| Compound | Space group | System | Theory | Remark | Result |
|---|---|---|---|---|---|
| Sn₂Bi₁₀Se₉O₁₂ | P1 | near pair | mBEEF | doubtful: it includes the strain energy of another functional's geometry | interaction energy of the pair (negative for attraction) -1.077 eV |
| LaCrS3 | Pnma | Sb substituting for S (next to 2 Cr), 1 in 24 | BEEF-vdW | doubtful: the moment doesn't fit the electron count, so bands are partly filled on this k-mesh | net spin moment of the cell 24.78 μB; largest spin moment on one atom 3.093 μB |
| Y₅Ru₂Ga | Fmmm | - | r²SCAN | - | lattice constant a 10.76 Å; lattice constant b 10.76 Å; lattice constant c 13.51 Å |
| Rb₃CrH₆ | Fm3̄m | (110) face, 12.3 Å thick film | r²SCAN+rVV10 | - | magnetic moment 0.3 μB/atom |